Simulation summary

| formula | system | method | remark | work function of the bare surface [eV] |
|---|---|---|---|---|
| pristine (10-10) facet of Ru | ordered monolayer of the carboxylic acid C13H26O2 (R-COOH → RCOO* + ½ H2, R = dodecyl), areal density 4.36 nm⁻², 1-molecule supercell | optB88-vdW on rev-vdW-DF2 geometries | not checked against measurements; noisy by about 0.05 eV | 5.05 |
| adsorbate-free RuAl(110) | ordered monolayer of the amine C4H11N (R-NH2 → RNH2*, R = butyl), areal density 5.32 nm⁻², 2-molecule supercell | optB88-vdW on rev-vdW-DF2 geometries | not checked against measurements; r2SCAN+rVV10's magnetism here may be an artefact; noisy by about 0.05 eV | 4.91 |
| pristine (110) facet of Nb | ordered monolayer of the carboxylic acid C7H6O2 (R-COOH → RCOO* + ½ H2, R = phenyl), areal density 5.21 nm⁻², 2-molecule supercell | optB88-vdW on rev-vdW-DF2 geometries | not checked against measurements; noisy by about 0.05 eV | 4.70 |
| bare W(110) | ordered monolayer of C6H6O (R-OH → RO* + ½ H2, R = phenyl), 4.04 molecules per nm², 2 per cell | r²SCAN+rVV10 on rev-vdW-DF2 geometries | not checked against measurements | 5.01 |